{"compound": "CsCu2I3", "space_group": "Cmcm", "system": "on the r2SCAN+rVV10 structure", "method": "r²SCAN0", "calculated energy gap [eV]": 4.2}